We ran HISS on hydrogen interstitial (H_i) in a-InGaZnO4 quenched at a rate of 3 K/ps (168-atom sample no. 2, Fermi level at the conduction band minimum, against ½H2) (remark: a learned potential made the glass; not checked against measurements) and found that its formation energy of the most favorable site in the +1 charge state is -0.58 eV, its defect formation energy at the lowest-energy site (q = -1, only the hydride counted for q = -1) is 0.46 eV and its lowest formation energy over all sites for a hydroxyl next to two trapped electrons at charge -1 is 0.25 eV.
When an O vacancy in amorphous Ga-Zn oxide (Ga:Zn = 5:1) (174-atom sample no. 3, Fermi level at the conduction band minimum, against ½O2) is calculated with HISS (remark: a learned potential made the glass; not checked against measurements; corrected for the glass's own relaxation), the formation energy of the most favorable site in the +2 charge state is 4.05 eV.
We ran HSE06 (relaxed in HSE06) on oxygen vacancy point defect in non-crystalline In2O3 (180-atom sample no. 4, Fermi level at the conduction band minimum, against ½O2) (remark: a learned potential made the glass; not checked against measurements; corrected for the glass's own relaxation) and found that its formation energy of the most favorable site in the 0 charge state is 2.30 eV.
When interstitial hydrogen in amorphous indium gallium zinc oxide (In:Ga:Zn = 2:2:1) (168-atom sample no. 3, Fermi level at the conduction band minimum, against ½H2) is calculated with r²SCAN (remark: a learned potential made the glass; not checked against measurements), the formation energy of the most favorable site in the +1 charge state is -1.23 eV and the defect formation energy at the lowest-energy site (q = -1, only the hydride counted for q = -1) is 1.06 eV.
We ran DD-PBE0 on interstitial hydrogen in amorphous indium gallium zinc oxide (In:Ga:Zn = 1:2:1) (171-atom sample no. 6, Fermi level at the conduction band minimum, against ½H2) (remark: a learned potential made the glass; not checked against measurements) and found that its formation energy of the most favorable site in the +1 charge state is -0.35 eV and its defect formation energy at the lowest-energy site (q = -1, only the hydride counted for q = -1) is 0.28 eV.
We ran HISS on interstitial hydrogen in amorphous indium gallium zinc oxide (In:Ga:Zn = 2:1:3) (162-atom sample no. 6, Fermi level at the conduction band minimum, against ½H2) (remark: a learned potential made the glass; not checked against measurements) and found that its formation energy of the most favorable site in the +1 charge state is -1.15 eV and its defect formation energy at the lowest-energy site (q = -1, only the hydride counted for q = -1) is 0.56 eV.
When interstitial H in amorphous In-Zn oxide (In:Zn = 2:1) (168-atom sample no. 6, Fermi level at the conduction band minimum, against ½H2) is calculated with r²SCAN (remark: a learned potential made the glass; not checked against measurements), the formation energy of the most favorable site in the +1 charge state is -1.44 eV and the defect formation energy at the lowest-energy site (q = -1, only the hydride counted for q = -1) is 1.24 eV.
When oxygen vacancy in amorphous In–Ga–Zn–O (In:Ga:Zn = 1:1:2) (162-atom sample no. 4, Fermi level at the conduction band minimum, against ½O2) is calculated with HSE06 (relaxed in HSE06) (remark: a learned potential made the glass; not checked against measurements), the formation energy of the most favorable site in the +2 charge state is 2.58 eV and the formation energy of the most favorable site in the 0 charge state is 2.27 eV.